Simulation summary

the isolated neutral Mn–Pd diatomic system (lowest-energy electronic state found) was studied in scalar-relativistic r²SCAN, where its HOMO energy at 0.6 Å equals -3.51 eV, its HOMO energy at 0.7 Å equals -4.18 eV, its HOMO energy at 0.8 Å equals -4.29 eV, its HOMO energy at 0.9 Å equals -4.39 eV, its HOMO energy at 1 Å equals -3.49 eV and its HOMO energy at 1.1 Å equals -3.52 eV.

an isolated pair of neutral Sn and Sb atoms (lowest electronic state found) was studied in scalar-relativistic r²SCAN, where its HOMO energy at 2.4 Å equals -5.47 eV.

an isolated pair of neutral Rb and Bi atoms (lowest electronic state found) was studied in scalar-relativistic r²SCAN, where its HOMO energy at 0.35 Å equals -4.24 eV, its HOMO energy at 0.4 Å equals -2.48 eV, its HOMO energy at 0.45 Å equals -3.24 eV, its HOMO energy at 0.5 Å equals -3.98 eV, its HOMO energy at 0.6 Å equals -3.79 eV and its HOMO energy at 0.7 Å equals -3.94 eV.

the isolated neutral B–Sn diatomic system (lowest-energy electronic state found) was studied in scalar-relativistic r²SCAN, where its HOMO energy at 0.4 Å equals -6.93 eV, its HOMO energy at 0.45 Å equals -6.72 eV, its HOMO energy at 0.5 Å equals -5.99 eV, its HOMO energy at 0.6 Å equals -5.92 eV, its HOMO energy at 0.7 Å equals -6.14 eV and its HOMO energy at 0.8 Å equals -6.38 eV.

the isolated neutral Zn–Ag diatomic system (lowest-energy electronic state found) was studied in scalar-relativistic r²SCAN, where its HOMO energy at 2.2 Å equals -4.27 eV and its HOMO energy at 2.4 Å equals -4.34 eV.

Within scalar-relativistic r²SCAN, the isolated neutral Si–Au diatomic system (lowest-energy electronic state found) is found to have a HOMO energy at 0.25 Å of -4.12 eV, a HOMO energy at 0.3 Å of -5.13 eV, a HOMO energy at 0.35 Å of -5.36 eV, a HOMO energy at 0.4 Å of -5.53 eV, a HOMO energy at 0.45 Å of -5.91 eV and a HOMO energy at 0.5 Å of -6.49 eV.

the isolated neutral Be–Xe diatomic system (lowest-energy electronic state found) was studied in scalar-relativistic r²SCAN, where its HOMO energy at 1.5 Å equals -3.23 eV, its HOMO energy at 1.6 Å equals -2.53 eV, its HOMO energy at 1.8 Å equals -3.31 eV, its HOMO energy at 2 Å equals -3.52 eV, its HOMO energy at 2.2 Å equals -3.85 eV and its HOMO energy at 2.4 Å equals -4.21 eV.

Within scalar-relativistic r²SCAN, the isolated neutral Rb–Cs diatomic system (lowest-energy electronic state found) is found to have a HOMO energy at 0.8 Å of -2.90 eV, a HOMO energy at 0.9 Å of -2.57 eV, a HOMO energy at 1 Å of -2.24 eV, a HOMO energy at 1.1 Å of -2.32 eV, a HOMO energy at 1.2 Å of -2.61 eV and a HOMO energy at 1.3 Å of -3.16 eV.

the isolated neutral B–Mo diatomic system (lowest-energy electronic state found) was studied in scalar-relativistic r²SCAN, where its HOMO energy at 0.4 Å equals -3.80 eV, its HOMO energy at 0.45 Å equals -3.41 eV, its HOMO energy at 0.5 Å equals -3.12 eV, its HOMO energy at 0.6 Å equals -2.76 eV, its HOMO energy at 0.7 Å equals -2.60 eV and its HOMO energy at 0.8 Å equals -2.56 eV.

the isolated neutral Na–Rb diatomic system (lowest-energy electronic state found) was studied in scalar-relativistic r²SCAN, where its HOMO energy at 0.2 Å equals -4.18 eV, its HOMO energy at 0.25 Å equals -3.40 eV, its HOMO energy at 0.3 Å equals -4.50 eV, its HOMO energy at 0.35 Å equals -4.37 eV, its HOMO energy at 0.4 Å equals -3.96 eV and its HOMO energy at 0.45 Å equals -3.69 eV.

the isolated neutral Sr–Mo diatomic system (lowest-energy electronic state found) was studied in scalar-relativistic r²SCAN, where its HOMO energy at 1.4 Å equals -4.05 eV, its HOMO energy at 1.5 Å equals -3.77 eV, its HOMO energy at 1.6 Å equals -3.56 eV, its HOMO energy at 1.8 Å equals -3.33 eV, its HOMO energy at 2 Å equals -3.06 eV and its HOMO energy at 2.2 Å equals -3.36 eV.

an isolated pair of neutral Y and Ag atoms (lowest electronic state found) was studied in scalar-relativistic r²SCAN, where its HOMO energy at 0.7 Å equals -3.72 eV, its HOMO energy at 0.8 Å equals -3.78 eV, its HOMO energy at 0.9 Å equals -3.66 eV, its HOMO energy at 1 Å equals -3.67 eV, its HOMO energy at 1.1 Å equals -3.66 eV and its HOMO energy at 1.2 Å equals -3.63 eV.

the isolated neutral B–Ir diatomic system (lowest-energy electronic state found) was studied in scalar-relativistic r²SCAN, where its HOMO energy at 0.2 Å equals -3.63 eV, its HOMO energy at 0.25 Å equals -3.64 eV, its HOMO energy at 0.3 Å equals -3.69 eV, its HOMO energy at 0.35 Å equals -3.85 eV, its HOMO energy at 0.4 Å equals -4.01 eV and its HOMO energy at 0.45 Å equals -4.10 eV.

Within scalar-relativistic r²SCAN, the isolated neutral Mn–La diatomic system (lowest-energy electronic state found) is found to have a HOMO energy at 0.7 Å of -2.57 eV, a HOMO energy at 0.8 Å of -3.75 eV, a HOMO energy at 0.9 Å of -3.60 eV, a HOMO energy at 1 Å of -3.48 eV, a HOMO energy at 1.1 Å of -3.94 eV and a HOMO energy at 1.2 Å of -3.79 eV.

Within scalar-relativistic r²SCAN, the isolated neutral He–Ru diatomic system (lowest-energy electronic state found) is found to have a HOMO energy at 0.7 Å of -3.73 eV, a HOMO energy at 0.8 Å of -3.70 eV, a HOMO energy at 0.9 Å of -3.70 eV, a HOMO energy at 1 Å of -3.68 eV, a HOMO energy at 1.1 Å of -3.63 eV and a HOMO energy at 1.2 Å of -3.55 eV.

Within scalar-relativistic r²SCAN, an isolated pair of neutral Cu and Y atoms (lowest electronic state found) is found to have a HOMO energy at 0.25 Å of -4.46 eV, a HOMO energy at 0.3 Å of -4.68 eV, a HOMO energy at 0.35 Å of -5.66 eV, a HOMO energy at 0.4 Å of -6.18 eV, a HOMO energy at 0.45 Å of -4.37 eV and a HOMO energy at 0.5 Å of -3.26 eV.